DFT results

ordered Ge0.25Si0.75 (Imm2), +1.5% biaxial strain in the (010) plane / DFT-PBEsol / calculated direct band gap 0.417 eV
NbReS3Se (P3m1) / DFT (LDA) / electronic density of states near the Fermi level (within about 0.2 eV) 0.782 states/eV per atom